Calculated properties

r2SCAN+rVV10 run on C14H16MnN2O6 (P21/c) finished: Mn quadrupolar coupling magnitude = 16.5 MHz, position of the highest-frequency peak in the manganese NQR spectrum = 4.82 MHz
r²SCAN run on full-Heusler Fe2TiGe finished: m*_DOS (electrons) = 9.2 m_0, N_c at 300 K = 7e+20 per cm³, CB1–CB2 separation = 0.00 eV, m_h = 0.50 m_0, m_dh* = 0.96 m_0, valence band effective density of states N_v at 300 K = 2.4e+19 per cm³
r²SCAN run on MgAgZnAl2 (I4mm) finished: ε_2 at 0.5 eV excluding the intraband (Drude) term = 92, ε_2 at 0.75 eV excluding the intraband (Drude) term = 56, ε_2 at 1 eV excluding the intraband (Drude) term = 20, ε_2 at 1.25 eV excluding the intraband (Drude) term = 14, ε_2 at 1.5 eV excluding the intraband (Drude) term = 14, ε_2 at 2 eV excluding the intraband (Drude) term = 31
r²SCAN run on Ag4Au4In (I4/mmm) finished: DOS at the Fermi level = 0.28 per eV per atom
r²SCAN run on Er2 Hf1 S5 (No. 62) finished: number of electrons in occupied 5d states per Er atom = 1.8, number of electrons in occupied 5d states per Hf atom = 2.6, number of electrons in occupied 3p states per S atom = 4.7, occupied S 3p band centre relative to the VBM = -2.62 eV
r²SCAN run on Y2GaSbO7 (Imma) finished: electron effective mass along a = 0.38 m_0, electron effective mass along the c axis = 0.41 m_0, electron effective mass along b = 0.42 m_0
r2SCAN+U run on Ni5 O12 Te2 (No. 5) finished: m_h* (∥ a) = 3.1 m_0, effective mass of holes in the b direction = 17 m_0
r²SCAN run on La3Au2In4 (C2/m) finished: computed energy gap including spin-orbit interaction = 0.00 eV
r²SCAN run on CaPt2Zn3 (Cmcm) finished: DOS at the Fermi level = 0.30 per eV per atom
r²SCAN run on Ag1 Ni1 Se3 (No. 12) finished: plasma frequency ω_p = 0.65 eV, √⟨v_F²⟩ = 1.75 ×10⁵ m/s, bulk resistivity × electron mean free path = 230 ×10⁻¹⁶ Ω m², ω_p,min = 0.28 eV, largest principal value of ω_p = 0.86 eV, best-axis ρλ = 141 ×10⁻¹⁶ Ω m²
r²SCAN run on NiHf2S4 (Cm) finished: energy separation ΔE to the next valence band = 0.17 eV
r2SCAN+U run on FeP4O12 (P21) finished: minimum P–O interatomic distance = 1.48 angstrom, minimum Fe–O interatomic distance = 1.96 angstrom